{"formula": "fluorosilicate glass (SiOF) with 7% F (modelled as Si36F8O68)", "case": "reaction Si-F + H2S → Si-SH + HF of one molecule with one Si-F bond, at one 1.58 Å bond picked for a low transition state and for a low product, with the attacked Si bonded to 1 F and 3 O, and the leaving F to 1 Si", "xc": "r2SCAN+rVV10", "remark": "not checked against measurements; the glass is a bond-switching model", "ΔE(free molecule + empty glass → pre-reaction complex) [eV]": -0.39}
{"formula": "amorphous GeS2", "case": "reaction Ge-S + NH3 → Ge-NH2 + H-S of one molecule with one Ge-S bond, at one 2.15 Å bond picked for a low transition state, with the attacked Ge bonded to 3 S, and the leaving S to 2 Ge at an angle of 105° to the bond", "xc": "PBE0-D3(BJ) on r2SCAN+rVV10 geometries", "remark": "not checked against measurements; a learned potential made the glass", "ΔE(free molecule + empty glass → pre-reaction complex) [eV]": -2.03}
{"formula": "HfSiO4 in the amorphous state", "case": "reaction Si-O + HBr → Si-Br + H-O of one molecule with one Si-O bond, for one 1.61 Å Si–O bond chosen for a low-energy transition state, attacked Si bonded to 4 O, leaving O bonded to 1 Si and 1 Hf with a bond angle of 109°", "xc": "PBE0-D3(BJ) on r2SCAN+rVV10 geometries", "remark": "not checked against measurements; a learned potential made the glass; other bonds change too; the search is unsure in glasses with a metal; the molecule is no longer intact at the start", "ΔE(free molecule + empty glass → pre-reaction complex) [eV]": -0.30}
{"formula": "amorphous Si2N2O", "case": "reaction Si-N + H2S → Si-SH + H-N of one molecule with one Si-N bond, at one 1.72 Å bond picked for a low transition state, with the attacked Si bonded to 1 O and 3 N, and the leaving N to 3 Si at angles of 87° and 122° to the bond", "xc": "PBE0-D3(BJ) on r2SCAN+rVV10 geometries", "remark": "not checked against measurements; a learned potential made the glass", "ΔE(free molecule + empty glass → pre-reaction complex) [eV]": 0.11}
{"formula": "Si28B6P4O75 glass (a borophosphosilicate with Si, B and P in the atomic proportions 14:3:2)", "case": "reaction Si-O + CH3OH → Si-OCH3 + H-O of one molecule with one Si-O bond, one typical bond, r = 1.62 Å, θ(Si–O–Si) = 143°, nearest neighbors of attacked Si: 4 O, of leaving O: 2 Si", "xc": "r2SCAN+rVV10", "remark": "not checked against measurements; the glass is a bond-switching model", "ΔE(free molecule + empty glass → pre-reaction complex) [eV]": 0.01}
{"formula": "amorphous Al2SiO5", "case": "reaction Al-O + H2 → Al-H + H-O of one molecule with one Al-O bond, at one 1.76 Å bond picked as typical, with the attacked Al bonded to 4 O, and the leaving O to 3 Al at angles of 114° and 128° to the bond", "xc": "PBE0-D3(BJ) on r2SCAN+rVV10 geometries", "remark": "not checked against measurements; a learned potential made the glass; the search is unsure in glasses with a metal", "ΔE(free molecule + empty glass → pre-reaction complex) [eV]": -0.05}
{"formula": "MgSiO3 in the amorphous state", "case": "reaction Si-O + H2 → Si-H + H-O of one molecule with one Si-O bond, reaction at Si in 4-fold O coordination, cleaving a representative 1.63 Å bond to O that is linked to 1 Si and 2 Mg at 117° and 125° to the cleaved bond", "xc": "PBE0-D3(BJ) on r2SCAN+rVV10 geometries", "remark": "not checked against measurements; a learned potential made the glass; the search is unsure in glasses with a metal", "ΔE(free molecule + empty glass → pre-reaction complex) [eV]": 0.30}
{"formula": "Hf2Si2O5N2 in the amorphous state", "case": "reaction Si-N + H2 → Si-H + H-N of one molecule with one Si-N bond, at one 1.68 Å bond picked as typical, with the attacked Si bonded to 2 O and 2 N, and the leaving N to 2 Si and 1 Hf at angles of 126° and 134° to the bond", "xc": "r2SCAN on r2SCAN+rVV10 geometries", "remark": "not checked against measurements; a learned potential made the glass; the search is unsure in glasses with a metal", "ΔE(free molecule + empty glass → pre-reaction complex) [eV]": 1.04}
{"formula": "GeSe in the amorphous state", "case": "reaction Ge-Ge + CH3OH → Ge-OCH3 + H-Ge of one molecule with one Ge-Ge bond, one typical bond, r = 2.47 Å, attacked Ge with CN_Se = 2 and CN_Ge = 2, leaving Ge with CN_Se = 2 and CN_Ge = 2, leaving-atom angles to the bond 91°/102°/151°", "xc": "rev-vdW-DF2 on r2SCAN+rVV10 geometries", "remark": "not checked against measurements; a learned potential made the glass", "ΔE(free molecule + empty glass → pre-reaction complex) [eV]": -0.71}
{"formula": "HfAl2O5 in the amorphous state", "case": "reaction Hf-O + NH3 → Hf-NH2 + H-O of one molecule with one Hf-O bond, one representative bond of length 2 Å between the attacked Hf (bound to 7 O) and the departing O (bound to 1 Al and 2 Hf, at 103° and 121° to the bond)", "xc": "PBE0-D3(BJ) on r2SCAN+rVV10 geometries", "remark": "not checked against measurements; a learned potential made the glass; the search is unsure in glasses with a metal", "ΔE(free molecule + empty glass → pre-reaction complex) [eV]": 0.60}
{"formula": "Si40C44H60 model of a-SiC:H at 42 at% H", "case": "reaction Si-CH3 + HBr → Si-Br + CH4 of one molecule with one Si-CH3 bond, at one 1.89 Å bond picked as typical, with the attacked Si bonded to 3 C and 1 Si, and the leaving C to 3 H and 1 Si at angles of 107°, 107° and 119° to the bond", "xc": "r2SCAN+rVV10", "remark": "not checked against measurements; the glass is a bond-switching model", "ΔE(free molecule + empty glass → pre-reaction complex) [eV]": -0.56}
{"formula": "As2Se3 in the amorphous state", "case": "reaction As-As + HF → As-F + H-As of one molecule with one As-As bond, representative site, As–As bond 2.51 Å, attacked As bound to 2 Se and 1 As, leaving As bound to 2 Se and 1 As at 94° and 101° to the bond", "xc": "PBE0-D3(BJ) on r2SCAN+rVV10 geometries", "remark": "not checked against measurements; a learned potential made the glass", "ΔE(free molecule + empty glass → pre-reaction complex) [eV]": -0.20}